Simulation summary

With PBE0-D3(BJ)//ωB97X-D3(BJ), we obtain for the gas-phase ion-pair formation e⁻ + InEt3 → InEt2⁺ + C2H5⁻ + e⁻ (remark: not checked against measurements) a 0 K thermochemical threshold energy of 8.34 eV.
With PBE0-D3(BJ)//ωB97X-D3(BJ), we obtain for the formation of the HfFCl2⁺/Cl⁻ ion pair in electron collisions with free HfFCl3 molecules (remark: not checked against measurements) a 0 K thermochemical threshold energy of 9.53 eV.
With PBE0-D3(BJ)//ωB97X-D3(BJ), we obtain for the gas-phase ion-pair formation e⁻ + GaH2(OH2) → GaH(OH2)⁺ + H⁻ + e⁻ (remark: not checked against measurements) a 0 K thermochemical threshold energy of 8.47 eV.
With ωB97M-V//ωB97X-D3(BJ), we obtain for the gas-phase dissociative ionization e⁻ + AlF2 → AlF + F⁺ + 2 e⁻ (remark: not checked against measurements) a 0 K thermochemical threshold energy of 21.73 eV.
With B2GP-PLYP-D3(BJ)//ωB97X-D3(BJ), we obtain for the gas-phase DEA reaction TeOF2 + e⁻ → TeF2⁻ + O (remark: not checked against measurements) a 0 K thermochemical threshold energy of 2.06 eV.
Calculations on the gas-phase dissociative ionization e⁻ + Ti(vinyl)(OMe)3 → Ti(vinyl)(OMe)2 + OCH3⁺ (rearranged) + 2 e⁻ with r²SCAN-D4//ωB97X-D3(BJ) (remark: not checked against measurements) yield a 0 K thermochemical threshold energy of 11.78 eV.
With CCSD(T)//ωB97X-D3(BJ), we obtain for the gas-phase dissociative electron attachment e⁻ + SiHEt2 → SiEt2 + H⁻ (remark: not checked against measurements) a 0 K thermochemical threshold energy of 2.06 eV.
With B2GP-PLYP-D3(BJ)//ωB97X-D3(BJ), we obtain for the gas-phase dissociative ionization e⁻ + CoBr(CO)3 → Co(CO)3⁺ + Br + 2 e⁻ (remark: not checked against measurements; a ground state's spin is unsure) a 0 K thermochemical threshold energy of 10.23 eV.
With CCSD(T)//ωB97X-D3(BJ), we obtain for the gas-phase dissociative electron attachment e⁻ + WF3Cl3 → WF2Cl3⁻ + F (remark: not checked against measurements; some of this molecule's thresholds have a large triples correction) a 0 K thermochemical threshold energy of 0.93 eV.
Calculations on the gas-phase dissociative ionization e⁻ + GeMe(OH)2 → Ge(OH)2 + CH3⁺ + 2 e⁻ with ωB97M-V//ωB97X-D3(BJ) (remark: not checked against measurements) yield a 0 K thermochemical threshold energy of 10.67 eV.
With r²SCAN-D4//ωB97X-D3(BJ), we obtain for dissociative electron attachment to gas-phase AlCl2(NSi2H6) yielding Cl⁻ and AlCl(NSi2H6) (remark: not checked against measurements) a 0 K thermochemical threshold energy of 1.37 eV.
Calculations on the gas-phase dissociative ionization e⁻ + VEtCl3 → VEtCl2 + Cl⁺ + 2 e⁻ with r²SCAN-D4//ωB97X-D3(BJ) (remark: not checked against measurements) yield a 0 K thermochemical threshold energy of 16.71 eV.
Calculations on the gas-phase DEA reaction CCl2Br + e⁻ → CClBr⁻ + Cl with ωB97M-V//ωB97X-D3(BJ) (remark: not checked against measurements) yield a 0 K thermochemical threshold energy of 1.19 eV.
With CCSD(T)//ωB97X-D3(BJ), we obtain for the ScCl3⁺ + C2H4 + 2e⁻ channel in electron ionization of gas-phase ScCl3(C2H4) (remark: not checked against measurements) a 0 K thermochemical threshold energy of 11.95 eV.
Calculations on the gas-phase dissociative electron attachment e⁻ + SbHBr → SbBr + H⁻ with PBE0-D3(BJ)//ωB97X-D3(BJ) (remark: not checked against measurements) yield a 0 K thermochemical threshold energy of 1.85 eV.
Calculations on the gas-phase dissociative ionization e⁻ + TaCl4(NHMe) → TaCl3(NHMe)⁺ + Cl + 2 e⁻ with r²SCAN-D4//ωB97X-D3(BJ) (remark: not checked against measurements) yield a 0 K thermochemical threshold energy of 10.39 eV.
Calculations on the gas-phase dissociative electron attachment e⁻ + GeMe3(NC4H8) → GeMe3⁻ + NC4H8 (ligand: pyrrolidino) with B2GP-PLYP-D3(BJ)//ωB97X-D3(BJ) (remark: not checked against measurements) yield a 0 K thermochemical threshold energy of 2.13 eV.
Calculations on the gas-phase ion-pair formation e⁻ + AlCl(NMe3) → Al(NMe3)⁺ + Cl⁻ + e⁻ with CCSD(T)//ωB97X-D3(BJ) (remark: not checked against measurements) yield a 0 K thermochemical threshold energy of 6.27 eV.
Calculations on the gas-phase dissociative electron attachment e⁻ + TeCl(SMe) → Te(SMe) + Cl⁻ with CCSD(T)//ωB97X-D3(BJ) (remark: not checked against measurements) yield a 0 K thermochemical threshold energy of -0.95 eV.
With r²SCAN-D4//ωB97X-D3(BJ), we obtain for the gas-phase ion-pair formation e⁻ + La(OMe)2 → La(OMe)⁺ + OCH3⁻ + e⁻ (remark: not checked against measurements) a 0 K thermochemical threshold energy of 8.35 eV.
Calculations on the gas-phase ion-pair formation e⁻ + PMe2(NCO) → PMe(NCO)⁺ + CH3⁻ + e⁻ with PBE0-D3(BJ)//ωB97X-D3(BJ) (remark: not checked against measurements) yield a 0 K thermochemical threshold energy of 10.95 eV.
With PBE0-D3(BJ)//ωB97X-D3(BJ), we obtain for the gas-phase ion-pair formation e⁻ + Sn(CH2SiMe3)Cl3 → SnCl3⁻ + CH2SiMe3⁺ (rearranged) + e⁻ (remark: not checked against measurements) a 0 K thermochemical threshold energy of 5.32 eV.
With PBE0-D3(BJ)//ωB97X-D3(BJ), we obtain for the gas-phase dissociative ionization e⁻ + Mo(EtCp)2H → Mo(EtCp)2 + H⁺ + 2 e⁻ (remark: not checked against measurements) a 0 K thermochemical threshold energy of 16.21 eV.
Calculations on the gas-phase dissociative electron attachment e⁻ + S2F2 → SF⁻ + SF (parent molecule: disulfur difluoride) with CCSD(T)//ωB97X-D3(BJ) (remark: not checked against measurements) yield a 0 K thermochemical threshold energy of 1.01 eV.